Task: estimate the ωB97X-D3(BJ) result for the saddle point for the gas-phase Ir(CH$_{2}$CHCH$_{2}$)(CO)$_{3}$ + N$_{2}$H$_{4}$ → Ir(NH$_{2}$NH)(CO)$_{3}$ + CH$_{3}$CHCH$_{2}$ protonolysis reaction (singlet pathway).
Answer: r(H–C) for the bond being formed 1.35 Å and Mayer bond order of the forming H-C bond 0.59

Q: What does r2SCAN + Boltzmann transport with a constant mean free path give for AgBiO3 [R-3] (r2SCAN structure) (remark: not checked against measurements; its Fermi surface is small, so slight doping could change this greatly)?
A: The relative resistivity change in a transverse magnetic field (orbital effect, averaged over three axes, B times mean free path of 100 T nm) is 1.0 %, the relative resistivity change in a transverse magnetic field (orbital effect, averaged over three axes, B times mean free path of 1000 T nm) is 46 %, the longitudinal orbital magnetoresistance Δρ/ρ at Bℓ = 100 T nm, averaged over three axes is 0.38 % and the longitudinal orbital magnetoresistance Δρ/ρ at Bℓ = 1000 T nm, averaged over three axes is 11 %.

Task: estimate the scalar-relativistic LDA result for a single gas-phase pair of neutral Se and Xe atoms (lowest state found, impact parameter b = 0, vs. E$_{cm}$) (remark: not checked against measurements).
Answer: distance of closest approach at 1000 eV 0.679 Å and distance of closest approach at 3000 eV 0.4773 Å

Q: What does ωB97X-D3(BJ) give for the gas-phase protolysis Co(acac)2 + HCl → Co(acac)Cl + Hacac (Hacac: acetylacetone (enol), acac: acetylacetonate)?
A: The 298 K reaction entropy at 1 bar is 51.0 J/(mol K) and the zero-point energy difference (products minus reactants) is 11.8 kJ mol⁻¹.

Q: What does ωB97M-V/C-PCM//B3LYP-D4 give for the aqueous cleavage of the Sb-O bond of Sb(OH)2-OSb(OH)2 (a cluster model of the native oxide of a III-V compound of Sb) by H2O2 (keeping its O-O bond) (3 additional explicit water molecules, 1 M etchant, associative mechanism) (remark: this method missed its lab check; no saddle was found, so a constrained structure stands in for it)?
A: The ΔG of TS2 vs. separated reactants (Sb–O cleavage, 25 °C) is 41.8 kJ mol⁻¹.

Q: What does scalar-relativistic r2SCAN give for a single gas-phase pair of neutral He and Fe atoms (lowest electronic state found, unrestricted calculation)?
A: The twice the total spin projection (2S_z) at 2.6 Å is 4, the twice the total spin projection (2S_z) at 2.8 Å is 4 and the twice the total spin projection (2S_z) at 3 Å is 4.

Q: What does transition-state theory on rev-vdW-DF2//r2SCAN+rVV10 give for the reaction Ru(EtCp)* + H2 → RuH(EtCp)* + H* (with that H on an atom that held the fragment) on amorphous Si3N4 with 4.3 NH2 and 4.3 NH per nm², carrying the product of N-H* + Ru(EtCp)(dmpd) → N-Ru(EtCp)* + Hdmpd (in-plane cell area 1.16 nm², pressure of the gas 10 Pa) (remark: not checked against measurements; a higher saddle may lie on the way; an unconfirmed saddle; from a constrained structure, not a true saddle; its edge-sharing tetrahedra may be unusually reactive; one patch of a glass that a learned potential made; the precursor's own reaction is doubtful; the reference surface relaxed to a lower form; the slab has a lower form)?
A: The log10 of the reverse rate constant in s⁻¹ at 250 °C is 5.4.

Q: What does ωB97X-D3(BJ) give for gaseous PtO3⁺ (doublet, cation of: platinum trioxide)?
A: The net Hirshfeld charge on the Pt atom is 1.02 e, the Hirshfeld atomic charge of each O is -0.01 e, the net Hirshfeld spin population at the Pt site is 0.17, the lowest Hirshfeld spin population (N$_{α}$ − N$_{β}$) on one O atom is -0.80 and the highest Hirshfeld-partitioned spin population at a single O center is 0.81.

Task: estimate the r2SCAN+rVV10 result for the reaction In(CH3)3(g) → In(CH3)2* + CH3* (dissociative adsorption) at the two atoms of one dimer (bare Si and bare Si) on otherwise Cl-covered Si(001)-2×1 (2.36 nm² cell) (remark: not checked against measurements).
Answer: reaction energy relative to the separated reactants -3.55 eV

Q: What does HSE06 give for Ta$_\text{i}$ migration in diamond-cubic Ge (path: the lowest for long-range travel, charge +2)?
A: The activation barrier for hopping is 1.36 eV.

Task: estimate the PBEsol on rescaled RPBE geometries result for interstitial N in Co [No. 194] (FM order, most stable configuration, 6 Co around N, N from NH$_{3}$ decomposition with H$_{2}$ evolution) (remark: the same calculation in RPBE missed its lab check on heats of solution).
Answer: energy of solution ΔE$_{sol}$ (ZPE not included) 1.33 eV and E$_{sol}$ incl. RPBE ZPE 0.93 eV

Task: estimate the PBEsol on HSE06 geometries result for a Cu dopant on an Al site in corundum (Al$_{2}$O$_{3}$) (charge +1, spin 1/2, about C1 symmetry, nucleus: O with 1 Cu at 1.89 Å and 3 Al at 1.90 to 2.03 Å, 1.89 Å from the atom with the most spin).
Answer: ¹⁷O Fermi contact term -2.42 MHz, axial component of the ¹⁷O hyperfine tensor, (A∥ − A$_{iso}$)/2 1.56 MHz, ¹⁷O C$_{Q}$ -7.11 MHz and integrated spin magnetization in the atom's Voronoi volume -0.012 electrons

Task: estimate the r2SCAN result for an In atom (bonded to 6 O; 2.63 Å from the defect) at interstitial H (charge -1; as a hydroxyl; nearest metals In at 2.6 Å, In at 2.7 Å, In at 2.7 Å, In at 2.8 Å and In at 2.9 Å) in amorphous In-Ga-Zn-O (In:Ga:Zn = 10:1:1) (remark: such values missed their lab check, which had only other elements; a learned potential made the glass; it may ionize in a larger cell; metals trap two of the electrons, and in HSE06 such forms are almost never as stable as charge +1).
Answer: quadrupole coupling constant C_Q of ¹¹⁵In 77 MHz and electric field gradient asymmetry parameter 0.66

Q: What does rev-vdW-DF2 give for Se_Pt defect in a free-standing 1T-PtSe$_{2}$ monolayer (remark: depends on the cell's size; not checked against measurements)?
A: The formation energy when neutral (from solid Se and fcc Pt) is 1.44 eV, the formation energy at q = 0 under platinum-rich conditions is 1.87 eV and the formation energy at q = 0 under selenium-rich conditions is 0.56 eV.

Q: What does r2SCAN+rVV10 give for a surface O atom (bonded to Si, and to Mo of the adsorbate; 0.1 Å above the adsorbate-free surface's top heavy atom) beside the adsorbed product of the step O-MoOCl3* + NH3 → O-MoOCl2(NH2)* + HCl (earlier: MoOCl4 binds at O-H and loses Cl as HCl) on α-cristobalite SiO$_{2}$(101) surface with 4.9 single silanol groups per nm² (θ = 0.61 nm⁻²) (remark: the product may have lower forms)?
A: The bond distance R(O–Si) is 1.62 Å and the interatomic distance of the O-Mo bond (substrate to adsorbate) is 1.88 Å.

Q: What does harmonic transition-state theory on rev-vdW-DF2 give for the reaction Co(CH3CH(CH3)NC(CH2)NCH(CH3)CH3)(iPr-amd)* → Co(iPr-amd)* + CH3CH(CH3)NC(CH2)NCH(CH3)CH3* on Si-terminated CoSi2(111) (iPr-amd: N,N'-diisopropylacetamidinate) (remark: this method missed its lab check on barriers)?
A: The base-10 logarithm of the forward reaction rate constant in s⁻¹ at 200 °C is 6.5, the base-10 logarithm of the forward reaction rate constant in s⁻¹ at 300 °C is 7.7, the base-10 logarithm of the forward reaction rate constant in s⁻¹ at 400 °C is 8.5 and the log10(k$_{rev}$/s⁻¹) at 300 °C, per site at unit coverages is -8.4.